Computed values

amorphous InGaZnO_x (In/Ga/Zn molar ratio 1/1/4), O atom (bonded to 2 In and 2 Zn; 2.74 Å from the defect) at interstitial H (charge -1; as H on metal; nearest metals In at 1.8 Å, In at 2.1 Å, Zn at 2.2 Å, Zn at 2.4 Å and Zn at 3.2 Å); LAK on r²SCAN geometries (remark: such values missed their lab check; a learned potential made the glass; usually not the lowest form at this charge; the sign means little, as η is near 1); quadrupole coupling C_Q of ¹⁷O: -1.30 MHz